DFT results

Q: What does HISS give for Ag2Au2Mg3 (space group R-3m)?
A: The calculated band gap is 0.00 eV.

Task: estimate the PBEsol+DMFT result for Ni3Cs2S4 (space group Fmmm).
Answer: calculated band gap 0.69 eV

Q: What does GGA-PBEsol give for P substituting for N (site 2 of 2) in Zr8Al4CN3 (space group P-3m1) (1 in 9)?
A: The N(E) within ~0.4 eV of E_F is 0.379 states/eV per atom.

Q: What does HSE06 hybrid DFT give for La3YO6 (space group Cm)?
A: The cell volume per atom is 15.6 Å³/atom.

Q: What does B1WC give for Ga8TeSe5S2 (space group P1)?
A: The calculated widest gap in the density of states around E_F is 1.797 eV and the calculated E_LUMO − E_HOMO is 1.797 eV.

Q: What does N12-SX give for Al6NbTi (space group P4/mmm)?
A: The calculated band gap is 0.00 eV.

Task: estimate the HSE06 hybrid DFT result for the (010) surface plane of Mn2TaB4 (space group Immm) (thickness t = 6.2 Å) (remark: doubtful).
Answer: work function Φ 4.87 eV

Q: What does MACE-MPA-0 (machine-learned potential) give for the (110) surface plane of Bi4Sc5Se (space group I4/mmm) (thickness t = 11.7 Å)?
A: The surface formation energy is 0.38 J/m².

Q: What does r2SCAN meta-GGA give for the (001) surface plane of Nb5Ta6 (space group C2/m) (thickness t = 12.4 Å)?
A: The work function Φ is 3.85 eV.

Q: What does HSE06 hybrid DFT give for the (010) surface of Pt5NiGe3 (space group Amm2) (17.3 Å film)?
A: The work function Φ is 4.96 eV.

Task: estimate the HSE06 hybrid DFT result for MgPb2S3 (space group Immm).
Answer: calculated smallest valence-to-conduction band gap at the same k-point 1.889 eV

Task: estimate the r2SCAN meta-GGA result for a neutral Ga-on-Ru antisite in GaCoRuTa (space group F-43m) (32 atoms per supercell).
Answer: N(E) within ~0.4 eV of E_F 0.347 states/eV per atom, spin polarisation of the electronic states near the Fermi level 76.77 %, total spin moment m_s of the cell 9 μB and highest spin magnetic moment among all atomic sites 1.321 μB